Computed values

Formula & Space group & Method & Magnetization M [Bohr magnetons per atom] \\
\hline
MgSc2Se4 & R3m & r²SCAN+rVV10 & 0.00 \\
magnesium beryllium sulfide (MgBe$_2$S$_3$) & R3m & HSE06 hybrid DFT & 0.00 \\
nickel palladium boride (Ni$_3$PdB$_2$) & Fmm2 & r2SCAN meta-GGA & 0.00 \\
Ta36InSi17C18 & R3m & r2SCAN meta-GGA & 0.00 \\